Cu substituting for Mo (Cu_Mo) in AlB2-type molybdenum diboride (12.5% Cu-doped) was studied in DFT (PBEsol), where its density of states within about 0.4 eV of the Fermi energy equals 0.436 states/eV per atom.